DFT results

compound, system, functional, remark, quadrupole coupling C_Q of ⁷¹Ga [MHz]
a-InGaZnO4, "Ga atom (bonded to 4 O; 3.64 Å from the defect) at an O vacancy (charge 0; the missing O was bonded to 1 In and 3 Ga; nearest metals Ga at 1.8 Å, Ga at 2.3 Å, Ga at 2.3 Å, In at 2.4 Å and Ga at 3.6 Å)", HSE06 on r2SCAN geometries, such values missed their lab check; a learned potential made the glass; it may ionize in a larger cell, 20.7